Computed values

LuBi2O4Cl (space group No. 123)
functional: r2SCAN meta-GGA
remark: without LO-TO splitting
highest optical phonon frequency at Γ: 559 cm⁻¹